First-principles data

compound  symmetry  method  magnetic moment per atom [Bohr magnetons per atom]
Sr2BN2Br  R-3m  r2SCAN+rVV10  0.00
BiAgOS  #129  r2SCAN meta-GGA  0.00